Simulation summary

When the (110) surface of C (Fd-3m) (18.9 Å film, hydrogen-capped) is calculated with r2SCAN+D3(BJ)-ATM, the ionisation energy is 2.95 eV.

We ran DFT-PBEsol on the (100) surface of WTiO4 (Imm2) (8.0 Å film) and found that its ionisation energy is 3.54 eV.

We ran DFT-HSE06 on the (110) surface of zinc-blende TiC (F-43m) (6.7 Å film) and found that its ionisation energy is 4.12 eV.

We ran DFT-PBE on the (001) surface of karrooite (MgTi2O5) (Cmcm) (9.9 Å film) and found that its ionisation energy is 6.11 eV.

When a (110) film of GaSb (about 11 Å thick) is calculated with SCAN, the ionisation energy is 4.63 eV.

We ran RPBE on the (110) face of cubic NaAgO (F-43m) (4.0 Å film) and found that its ionisation energy is 4.59 eV.

When the (11-20) face of rhombohedral ordered NaLiTe0.5Se0.5 (R3m) (4.7 Å film) is calculated with DFT-PBE, the ionisation energy is 4.16 eV.

We ran HSE06@PBE on the (110) face of zinc-blende AlSb (4.4 Å film) and found that its ionisation energy is 5.47 eV. Experimentally, it has an ionisation energy of 5.22 eV (single crystal, (110) face, 2e+17 carriers per cm³, 300 K, p-type, photoemission threshold).

We ran HSE06@PBE on the (0001) face of beta-Si3N4 (7.3 Å film) and found that its ionisation energy is 6.68 eV.

When a sheet of As (Cmce) (2 layers) is calculated with r2SCAN+D4, the ionisation energy is 4.63 eV.

We ran DFT-PBEsol on the (11-20) face of wurtzite CdTe (4.6 Å film) and found that its ionisation energy is 5.56 eV. In the lab, CdTe (phase not stated) shows an ionisation energy of 5.78 eV (photothreshold).

When a sheet of ordered PbSnI1.5Br2.5 is calculated with DFT-PBEsol (remark: doubtful: the cells may differ in a second way, such as a distortion that only some of them made, so their differences needn't come from the stated change), the ionisation energy is 6.21 eV.

When a sheet of tetragonal BiOI (P4/nmm) (1 layer) is calculated with rev-vdW-DF2, the ionisation energy is 6.44 eV.

When a sheet of ordered Mg0.5Cd0.5I1.5Cl0.5 is calculated with DFT (LDA), the ionisation energy is 6.34 eV.

When the (11-20) face of trigonal CdAs2O6 (P-31m) (7.3 Å film) is calculated with DFT-PBEsol, the ionisation energy is 7.68 eV.

We ran r2SCAN+rVV10 on a sheet of Sn3S2Se4 (R3) (1 layer) (remark: doubtful) and found that its ionisation energy is 6.57 eV.